Q: What does DFT (PBEsol) give for VPO4F [C2/c]?
A: The maximum site-projected spin moment is 0.838 μB.

Q: What does DFT (PBEsol) give for the TaVCrC2 (11-20) surface [R3m] (5.9 Å thick) (remark: doubtful)?
A: The maximum site-projected spin moment is 1.075 μB.

Q: What does MS0 give for the Co2Cu5 (100) surface [Immm] (6.1 Å thick)?
A: The maximum site-projected spin moment is 1.956 μB.

Task: estimate the HSEsol result for a slab cut parallel to the (100) plane of LaVO3 (thickness ≈ 8 Å) (remark: not the ground state).
Answer: maximum site-projected spin moment 1.598 μB

Task: estimate the HSEsol result for the Cr4SnS8 (001) surface [F-43m] (15.0 Å thick).
Answer: maximum site-projected spin moment 2.987 μB

Q: What does DFT-LDA give for a neutral vacant Cd site (Va_Cd) in cubic CsCdCl3 [Pm-3m] (40 atoms/cell)?
A: The maximum site-projected spin moment is 0.000 μB.

Q: What does DFT (PBEsol) give for MnO [R-3m] (-3.6% biaxial strain in the (0001) plane)?
A: The maximum site-projected spin moment is 3.949 μB.
Measurements on unstrained MnO (NaCl type, rhombohedrally distorted, R-3m) find an ordered moment of 4.7 μB (for Mn).

Q: What does HISS give for the FeNb2O6 (001) surface [C2/m] (17.9 Å thick)?
A: The maximum site-projected spin moment is 3.573 μB.

Task: estimate the r2SCAN meta-GGA result for a neutral vacant Re site (Va_Re) in Rb2ReBr6 [Fm-3m] (36 atoms/cell) (remark: not the ground state).
Answer: maximum site-projected spin moment 1.974 μB

Q: What does r2SCAN+rVV10 give for SrCuW2O8 [P-1]?
A: The maximum site-projected spin moment is 0.683 μB.

Task: estimate the r2SCAN meta-GGA result for CoRh2Pd12 [C2/m].
Answer: maximum site-projected spin moment 2.337 μB

Task: estimate the r2SCAN meta-GGA result for the NiSiO3 (001) surface [C2/c] (7.3 Å thick).
Answer: maximum site-projected spin moment 1.692 μB

Q: What does mBJ give for a substitutional vanadium impurity at the W site in Ba2ZnWO6 [Fm-3m] (site fraction 1/4)?
A: The maximum site-projected spin moment is 0.155 μB.

Task: estimate the TASK result for Sc2VO5 [I-4].
Answer: maximum site-projected spin moment 1.321 μB

Task: estimate the r2SCAN meta-GGA result for Fe2O3 [R-3c].
Answer: maximum site-projected spin moment 0.919 μB
In experiments on it, the ordered moment is 5 μB (α, corundum, for Fe).

Task: estimate the rev-vdW-DF2+U result for a nanosheet of MnPtSe4 [C2/m] (2-layer stack) (remark: not the ground state).
Answer: maximum site-projected spin moment 3.901 μB

Q: What does r2SCAN meta-GGA give for CrPO4F [C2/c]?
A: The maximum site-projected spin moment is 1.848 μB.

Task: estimate the optPBE-vdW result for Mg2MnSe3 [Imm2] (remark: not the ground state).
Answer: maximum site-projected spin moment 4.292 μB

Task: estimate the DD-RSH-CAM result for a substitutional Sn impurity at the Sb site (Sn_Sb) in K4Cu2SbBi [Amm2] (site fraction 1/4).
Answer: maximum site-projected spin moment 0.167 μB

Task: estimate the DFT (PBEsol) result for a neutral I antisite on the Ge site (I_Ge) in Cs2GeI4 [I4/mmm] (35 atoms/cell).
Answer: maximum site-projected spin moment 0.372 μB

Q: What does HSE06 hybrid DFT give for a slab cut parallel to the (101) plane of Pt4Ag (parent-cubic {531} orientation, thickness of about 10 Å, with replacement of the outermost platinum by rhodium) (remark: doubtful)?
A: The maximum site-projected spin moment is 1.443 μB.

Q: What does HSE06 hybrid DFT give for RbTbS2 [R-3m]?
A: The maximum site-projected spin moment is 5.900 μB.

Task: estimate the DFT (PBEsol) result for HfTi2VO8 [Cm].
Answer: maximum site-projected spin moment 0.725 μB

Task: estimate the r2SCAN meta-GGA result for TiMnO4 [I-4m2].
Answer: maximum site-projected spin moment 2.828 μB